{"formula": "GaBNP", "case": "Zn substituting for Ga in a sheet, 1 in 8", "xc": "GGA-PBEsol", "remark": "doubtful", "vacuum work function [eV]": 5.57}
{"formula": "ErPdAsP", "sg": "P4/nmm", "case": "(100) surface plane, 3.9 Å film", "xc": "GAM", "vacuum work function [eV]": 4.13}
{"formula": "W4Mo4Cr", "sg": "Fmmm", "case": "(001) surface plane, 13.2 Å film", "xc": "GGA-PBEsol", "vacuum work function [eV]": 4.72}
{"formula": "ScTiIr", "sg": "P-62m", "case": "(10-10) surface plane, 15.0 Å film", "xc": "HSE06", "vacuum work function [eV]": 3.26}
{"formula": "La3NTeSe", "sg": "P21/m", "case": "(010) surface plane, 6.3 Å film", "xc": "r2SCAN+SOC", "vacuum work function [eV]": 2.68}
{"formula": "Hf5RuRh4", "sg": "P4/mmm", "case": "(110) surface plane, 9.3 Å film", "xc": "r²SCAN", "vacuum work function [eV]": 4.10}
{"formula": "Hf2SiAsTe2", "sg": "P-4m2", "case": "sheet, 2 layers", "xc": "r2SCAN+D3(BJ)", "vacuum work function [eV]": 4.50}
{"formula": "PtNiCu3", "sg": "Imm2", "case": "(110) surface plane, 8.4 Å film", "xc": "AM05", "vacuum work function [eV]": 5.03}
{"formula": "AuAgIn", "sg": "I4mm", "case": "(110) surface plane, 4.5 Å film", "xc": "HSE06", "remark": "doubtful", "vacuum work function [eV]": 4.15}
{"formula": "TaNi2S3", "sg": "P21/m", "case": "atomically thin sheet, 2 layers", "xc": "r2SCAN+D3(BJ)", "vacuum work function [eV]": 5.38}
{"formula": "InAu2Sb", "sg": "P4/mmm", "case": "(110) surface plane, 8.4 Å film", "xc": "rev-vdW-DF2", "remark": "doubtful", "vacuum work function [eV]": 4.49}
{"formula": "CoAg", "sg": "P3m1", "case": "(11-20) surface, 5.4 Å film", "xc": "GGA-PBEsol", "vacuum work function [eV]": 4.34}
{"formula": "Ba4InO", "case": "(001) thin film, about 9 Å thick (on the ordered crystal's own axes)", "xc": "HSEsol", "remark": "doubtful: this k-mesh is coarse for a metal", "vacuum work function [eV]": 2.08}
{"formula": "PtAu8", "sg": "I4/mmm", "case": "(001) surface, 6.1 Å film", "xc": "EV93", "remark": "doubtful", "vacuum work function [eV]": 4.49}
{"formula": "EuCd2Sb2", "sg": "P-3m1", "case": "(0001) surface plane, 14.9 Å film", "xc": "GGA-PBEsol", "vacuum work function [eV]": 3.79}
{"formula": "Ta3Al", "sg": "Cmcm", "case": "(010) surface plane, 4.7 Å film", "xc": "HSE06", "vacuum work function [eV]": 4.55}
{"formula": "B19 TiAu", "sg": "Pmma", "case": "(100) surface plane, 13.8 Å film", "xc": "AM05", "remark": "doubtful", "vacuum work function [eV]": 3.91}
{"formula": "Mg5YAg6", "sg": "P2/m", "case": "(001) surface, 14.2 Å film", "xc": "r²SCAN", "vacuum work function [eV]": 4.09}
{"formula": "ZrTiPd", "sg": "I4mm", "case": "(100) surface plane, 7.9 Å film", "xc": "r²SCAN", "vacuum work function [eV]": 3.73}
{"formula": "epsilon-Ti2N", "sg": "P42/mnm", "case": "(110) surface, 3.5 Å film", "xc": "BEEF-vdW", "vacuum work function [eV]": 3.83}
{"formula": "ZrTa2WC4", "sg": "I-4m2", "case": "(100) surface plane, 4.5 Å film", "xc": "GGA-PBEsol", "vacuum work function [eV]": 3.28}
{"formula": "Sc2ZrCoCu2Al3", "sg": "Amm2", "case": "(010) surface plane, 11.3 Å film", "xc": "GGA-PBEsol", "vacuum work function [eV]": 3.41}
{"formula": "Ta5Ga3", "sg": "I4/mcm", "case": "(100) surface plane, 10.2 Å film", "xc": "HSE06", "vacuum work function [eV]": 4.44}
{"formula": "LaTaGe", "sg": "P4/nmm", "case": "(100) surface plane, 10.1 Å film", "xc": "BEEF-vdW", "vacuum work function [eV]": 3.44}